DFT results

At the rev-vdW-DF2 level, SnGeTe$_3$ [P$\bar{3}$1m, trigonal] shows an energy of formation of -0.13 eV/atom.

At the r2SCAN meta-GGA level, LiZnCo$_4$Mo$_2$N$_8$ [P$\bar{4}$2m, tetragonal] shows an energy of formation of -0.18 eV/atom.

According to r2SCAN+rVV10, SiSO$_4$ [P2$_1$, monoclinic] has an energy of formation of -2.03 eV/atom.

According to r2SCAN meta-GGA, Zr$_3$TiOs$_3$Si$_2$ (zirconium titanium osmium silicide) [P$\bar{6}$2m, hexagonal] has a volume of 16.6 Å³/atom.

According to r2SCAN meta-GGA, Ni2SbTe [P-6m2] has an energy of formation of -0.20 eV/atom.

According to DFT (PBEsol), YMnC$_2$ (yttrium manganese carbide) [Amm2, orthorhombic] has a net moment of 0.00 μB/atom.

At the r2SCAN+rVV10 level, ordered CuTe$_{0.2}$S$_{0.8}$ [R$\bar{3}$m, rhombohedral] shows a volume of 18.0 Å³/atom.

According to r2SCAN meta-GGA, CaZr(BO$_3$)$_2$ [R$\bar{3}$, rhombohedral] has a calculated band gap of 5.05 eV.

According to r2SCAN meta-GGA, NiPd$_2$Cu$_5$ intermetallic [I4/mmm, tetragonal] has an energy of formation of -0.05 eV/atom.

At the r2SCAN+U level, SrFe$_2$SiO$_5$ [P4/nmm, tetragonal] shows a net moment of 0.00 μB/atom.

At the r2SCAN+U level, InAl$_2$TiO$_6$ (indium aluminum titanium oxide) [R$\bar{3}$, rhombohedral] shows an energy above competing phases of 50 meV/atom.

According to r2SCAN meta-GGA, Ta2MoN5 [P321] has an energy of formation of -0.77 eV/atom.